First-principles data

Q: What does r2SCAN give for tetragonal perovskite lead titanium oxide?
A: The effective mass of electrons is 1.04 m₀.